First-principles data

HSE06 hybrid DFT run on 4H-SiC (space group P63mc), Cl on C's site next to a vacancy of C, 4H polytype, charge +2, spin 1/2, on the quasi-cubic site of C and the quasi-cubic site of C, about C1 symmetry, nucleus: Si with 4 C at 1.88 to 1.89 Å, 6.25 Å from the atom with the most spin (remark: the isotropic part lacks core polarization) finished: isotropic HFCC of ²⁹Si = -15.8 MHz, axial component b of the ²⁹Si hyperfine tensor (A∥ = a + 2b) = -2.37 MHz